{"compound": "Ga7RhLa2", "space_group": "#115", "method": "DFT-r2SCAN", "Im ε_inter at ħω = 0.5 eV": 71, "Im ε_inter at ħω = 0.75 eV": 41, "Im ε_inter at ħω = 1 eV": 44, "Im ε_inter at ħω = 1.25 eV": 34, "Im ε_inter at ħω = 1.5 eV": 34, "Im ε_inter at ħω = 2 eV": 32}
{"compound": "MnCu3", "space_group": "I4/mmm", "method": "DFT-r2SCAN", "principal component of the electric field gradient at the manganese site [×10²¹ V/m²]": 0.69, "electric field gradient asymmetry η at the manganese nucleus": 0.00, "size of the Mn NMR quadrupolar coupling CQ [MHz]": 5.53, "highest Mn NQR frequency [MHz]": 1.66}
{"compound": "Sr5PbTe6", "space_group": "C2/m", "method": "r²SCAN with spin–orbit coupling", "valence-band spin splitting Δv [meV]": 0.00, "coefficient α of the SOC-induced valence-band spin splitting [eV Å]": 0.00, "conduction-band spin splitting [meV]": 0.00, "linear spin-splitting coefficient of the conduction band [eV Å]": 0.00}
{"compound": "NH4NaNi3(P2O7)2·2H2O", "space_group": "#15", "method": "r²SCAN+U", "hole mass along the b-axis [m_e]": 16, "m*h,∥c [m_e]": 23}